Crystal; Space group; Theory; Remark; ZnSiN2–ZnGeN2 mixing energy (Pna21 endmembers as reference) [meV per atom]
Zn4Si3GeN8; P1; HSE06; doubtful: it includes the strain energy of another functional's geometry; 3.937